Relaxed structures from a DFT study of the etch step (*N)SiF3 + HF(g) → *NH + SiF4(g) (HF breaking the last Si-N back bond, with a neighbouring group of the surface as the proton's relay; once the site has reacted with 2 HF; the site also has a dative bond to *NH2) on amorphous Si3N4 with 4.3 NH2 and 4.3 NH per nm²

They can include metastable forms, forms that only their symmetry keeps from distorting, and reference structures, such as a clean host or a free molecule. Many lattices were held, and may come from another functional. Learned potentials proposed many of the starting structures, and made any amorphous part.

A slab (4 F, 29 H, 45 N and 31 Si atoms), relaxed in r2SCAN+rVV10 with the first 39 atoms held:
109
Lattice="10.7284 0 0 0.5929 10.8538 0 0 0 25" pbc="T T F"
H 2.188 4.547 6
H 5.754 2.33 6.18
H 10.494 4.261 6.169
H 3.997 7.335 6.398
H 6.981 8.052 6.418
H 3.483 2.948 6.589
H 6.258 10.457 6.727
H 5.228 4.859 6.786
Si 1.007 4.577 6.898
H 1.956 8.568 7.009
H 10.335 1.802 7.179
N 3.734 6.919 7.282
Si 5.192 1.868 7.478
N 3.711 2.662 7.536
N 8.811 6.255 7.483
H 2.967 10.382 7.474
N 5.474 0.144 7.553
H 8.732 0.884 7.606
H 11.187 8.916 7.608
N 0.959 6.191 7.706
Si 7.428 7.49 7.714
N 8.138 0.096 7.828
Si 4.791 5.75 7.882
Si 2.231 7.385 7.867
N 10.335 8.554 8.019
N 1.193 3.546 8.275
Si 10.277 6.88 8.401
N 3.258 10.443 8.433
Si 10.619 2.415 8.501
N 6.178 6.616 8.522
Si 6.697 0.455 8.707
N 6.376 2.136 8.839
Si 2.889 3.427 8.774
Si 9.291 9.658 8.783
Si 8.696 4.95 8.914
N 7.897 8.588 8.904
N 9.094 3.269 8.985
N 3.942 4.813 9.137
N 2.371 7.853 9.543
Si 2.252 0.793 9.626
N 0.525 1.12 9.556
Si 3.488 9.26 9.629
Si 7.491 3.026 9.848
N 9.812 5.963 9.783
N 7.28 4.738 9.898
N 4.978 8.622 10.003
Si 6.641 8.912 10.043
N 3 2.289 10.059
Si 6.439 6.199 10.217
N 7.103 10.526 10.347
N 9.642 10.49 10.321
Si 3.942 5.096 10.818
N 3.403 10.552 10.818
Si 10.522 0.23 10.885
N 2.311 5.411 11.144
Si 1.959 7.094 11.066
N 7.054 7.587 11.098
H 0.397 3.671 11.186
N 5.042 6.273 11.253
Si 10.051 5.704 11.446
N 7.736 2.415 11.462
Si 8.417 10.311 11.521
N 4.63 3.79 11.609
Si 4.707 7.926 11.618
N 0.951 9.652 11.634
Si 3.639 2.463 11.675
N 10.322 4.02 11.703
N 0.393 7.021 11.756
H 2.025 5.097 12.068
N 3.034 7.971 12.136
N 4.731 1.239 12.219
N 10.498 1.33 12.254
Si 9.354 2.702 12.282
Si 4.371 10.68 12.272
Si 10.621 8.521 12.398
N 8.963 8.839 12.381
H 5.063 4.039 12.495
N 8.764 6.017 12.535
Si 6.421 1.729 12.561
Si 7.924 7.485 12.553
N 5.251 9.254 12.594
N 2.343 2.598 12.837
Si 2.143 9.296 12.836
N 7.367 0.345 12.9
Si 1.263 1.296 13.197
H 8.528 5.289 13.2
N 2.915 10.745 13.341
H 5.815 9.112 13.428
H 8.088 10.758 13.799
N 6.179 2.811 13.855
N 9.026 3.157 13.92
N 0.845 8.72 13.896
F 3.291 4.706 13.972
N 7.025 7.616 14.025
H 6.92 3.398 14.205
Si 2.315 3.451 14.349
H 9.779 3.692 14.34
H 6.365 6.881 14.254
H 5.389 2.722 14.478
H 0.997 7.91 14.489
H 8.669 2.457 14.559
F 1.07 4.41 14.729
H 10.859 9.831 14.71
N 1.037 1.888 14.847
H 7.581 7.828 14.845
H 10.814 2.078 15.138
F 10.358 10.558 15.182
H 1.446 1.254 15.527
F 3.239 2.936 15.563
